- Y2CrZrO6 (P21/c, no. 14): r²SCAN energy by which the lowest altermagnetic ordering is favored over its best non-AM competitor -5.5 meV per magnetic atom
- BaYNiO4 (Pnma, no. 62): r²SCAN+U maximum on-site magnetic moment 1.00 Bohr magnetons, saturation magnetization 0.00 T, energy of the lowest non-ferromagnetic order relative to the ferromagnetic state -1 meV per magnetic atom
- Si2Te (Cmcm, no. 63): r²SCAN+rVV10 bulk modulus K 38 GPa
- MnZr3N5 (C2/m, no. 12): r²SCAN cell volume per atom 11.6 A^3/atom
- BaMnFe3O7 (C2, no. 5): HSE06 ΔEf -2.02 eV/atom
- Bi2ZnO6(201) slab (P42/mnm, no. 136): r²SCAN specific surface energy 0.83 J/m²
- Mn2WO4 (Fd-3m, no. 227): r²SCAN+U total magnetic moment per atom 1.14 μB per atom
- Zr3O2 (Cm, no. 8): r²SCAN mass per unit volume 6.90 g/cm3, decomposition energy ΔEd (compound minus competing phases) 13 meV per atom, cohesion energy 6.89 eV/atom, Fermi-level density of states 0.19 per eV per atom
- CoF3 (Cmmm): the RPA on the spins' coupling (on r²SCAN+U's orbitals) E_AFM − EFM (RPA) -170 meV per magnetic atom, exchange coupling J through a single anion (RPA) -28.4 meV
- TiIn2Sn (Pmn21, no. 31): r²SCAN cell volume per atom 22.5 A^3/atom
- CoRhZrTe6 (Pm, no. 6), spin polarisation off: r²SCAN+rVV10 mass per unit volume 7.44 g/cm3, cohesion energy 4.06 eV/atom, Fermi-level density of states 0.515 per eV per atom
- Cs3SiTe3 (C2/m, no. 12): HSE06 theoretical minimum direct band gap 2.71 eV